First-principles data

polar Pca2_1 HfO2(001) slab between the Ti faces of two TiN(111) electrodes shorted together, 8 cation planes thick, rock-salt TiN strained to fit the film, abrupt single-domain model, polarization counted from cubic fluorite, with 1 O added for each outermost cation at its top interface, polarized away from the top interface by LDA on r2SCAN+rVV10 geometries (remark: not checked against measurements) => Δ(E_CBM − E_F) at the top interface relative to the stoichiometric termination 0.39 eV